When Sr2ZnGe2OS6 (P-421m) is calculated with r²SCAN, the r2SCAN electronic dielectric constant is 4.54.